Computed values

| Formula | Space group | Case | Method | Result |
|---|---|---|---|---|
| MoAl | - | slab cut parallel to the (100) plane, thickness ~8 Å, Pt replacing the outermost Al atoms | vdW-DF-cx | N(E) within ~0.2 eV of E$_F$ 0.551 states/eV per atom |
| orthorhombic La$_2$NiSn$_4$ | Amm2, no. 38 | - | HSE12s | N(E) within ~0.2 eV of E$_F$ 0.367 states/eV per atom |
| tetragonal BaPd$_4$Ge$_4$ (001) surface | I4/m, no. 87 | t$_{film}$ = 4.8 Å | SCAN+rVV10 | N(E) within ~0.2 eV of E$_F$ 0.164 states/eV per atom |
| Au4Al3 | I4/mmm | - | DFT-HSE06 | N(E) within ~0.2 eV of E$_F$ 0.107 states/eV per atom |
| monoclinic SrNi$_2$In$_2$ (110) surface | C2/m, no. 12 | t$_{film}$ = 11.4 Å | DFT-PBEsol | N(E) within ~0.2 eV of E$_F$ 0.707 states/eV per atom |
| Y5NiAu4 | P4/mmm | (101) surface, 3.4 Å film | DFT-PBEsol | N(E) within ~0.2 eV of E$_F$ 1.366 states/eV per atom |
| orthorhombic Ti$_5$Cu (100) surface | Cmmm, no. 65 | t$_{film}$ = 6.0 Å | optB88-vdW | N(E) within ~0.2 eV of E$_F$ 1.740 states/eV per atom |
| tetragonal MgZrAg (100) surface | P4/nmm, no. 129 | t$_{film}$ = 11.5 Å | r2SCAN+SOC | N(E) within ~0.2 eV of E$_F$ 0.596 states/eV per atom |
| orthorhombic Co$_6$Ga$_5$Al (010) surface | Cmmm, no. 65 | t$_{film}$ = 18.1 Å | N12 | N(E) within ~0.2 eV of E$_F$ 0.553 states/eV per atom |
| tetragonal TiCo$_2$Al$_3$ (110) surface | P4/mmm, no. 123 | t$_{film}$ = 6.0 Å | DFT-HSE06 | N(E) within ~0.2 eV of E$_F$ 0.503 states/eV per atom |
| tetragonal BaPt$_4$Al$_4$ | I4/m, no. 87 | - | DFT-PBEsol | N(E) within ~0.2 eV of E$_F$ 0.375 states/eV per atom; G$_{VRH}$ 33.02 GPa; Hill Young's modulus E$_H$ 90.38 GPa; elastic constant C$_{11}$ 146.2 GPa; elastic constant C$_{12}$ 108.2 GPa; elastic constant C$_{13}$ 71.79 GPa |
| tetragonal VMo$_2$ (001) surface | I4/mmm, no. 139 | t$_{film}$ = 4.6 Å | r2SCAN+SOC | N(E) within ~0.2 eV of E$_F$ 1.145 states/eV per atom; maximum local spin moment 0.949 Bohr magnetons; max. abs. orbital moment on a single atom 0.020 Bohr magnetons |